Formula & Space group & Case & Method & Remark & Electrons' mean free path at 300 K [nm] \\
\hline
YPt & Pm-3m & - & PBEsol & - & 8.386 \\
ScAu2Al & Fm-3m & - & PBEsol & - & 3.017 \\
VMo3 & Fm-3m & - & r2SCAN & - & 16.03 \\
NbW2Mo & Fm-3m & - & r2SCAN & - & 17.81 \\
AlB2-type MgB2 & - & - & PBEsol & - & 19.39 \\
Sr3InO & Pm-3m & - & r2SCAN & - & 3.810 \\
YNi & Pm-3m & - & PBEsol & - & 8.319 \\
Ti2NbAu & Fm-3m & - & r2SCAN & - & 9.435 \\
La2CuAu & Amm2 & - & r2SCAN & - & 5.367 \\
In3Li & Pm-3m & cell parameters taken from In3Ga & PBEsol & - & 7.368 \\
bcc Ta & - & uniaxial [111] strain of +2.4% & PBEsol & - & 3.393 \\
Ni2In & Fd-3m & - & r2SCAN & doubtful & 2.907 \\
LaYRuPd & F-43m & - & r2SCAN & - & 8.996 \\
AuSb & Fm-3m & - & PBEsol & - & 7.550 \\
CoSnSi & F-43m & - & r2SCAN & - & 8.086 \\
NbTa2Mo & Fm-3m & - & r2SCAN & - & 4.939 \\